DFT results

When K4Au2PBi (space group Amm2) is calculated with DFT-r2SCAN, the V/N is 32.2 Å³/atom. When Ti4IrNi3 (space group R-3m, No. 166) ((0001) biaxial strain, ε = +0.8%) is calculated with DFT-r2SCAN, the V/N is 13.8 Å³/atom. We ran DFT-r2SCAN on NaBaZnSb (space group F-43m, No. 216) and found that its V/N is 31.6 Å³/atom. When Pb4SSeTe2 (space group P4/mmm) is calculated with DFT-HSE06, the V/N is 31.5 Å³/atom. When La2InO2 (space group I4/mmm, No. 139) is calculated with MACE-MPA-0 (machine-learned potential), the V/N is 24.0 Å³/atom. We ran DFT-PBEsol on Sr4IrAg3 (space group R-3m, No. 166) and found that its V/N is 26.3 Å³/atom. When CdMgSeTe (space group R3m, No. 160) is calculated with SG4, the V/N is 30.2 Å³/atom. When Kr (space group P63/mmc) is calculated with r²SCAN+D3(BJ) (remark: doubtful: two programs disagree under rVV10), the V/N is 46.3 Å³/atom.